RPBE on rescaled r2SCAN geometries predicts that Ar trapped at a vacancy in Rh in Fm-3m (Ar at a site neighboring 12 Rh) (remark: not checked against measurements; the small cell strains the interstitial, raising its energy) has a binding energy of interstitial Ar to the vacancy (positive if they attract, without zero-point energy) of 6.78 eV and a binding energy of interstitial Ar to the vacancy (positive if they attract, with zero-point energy from r2SCAN) of 6.81 eV.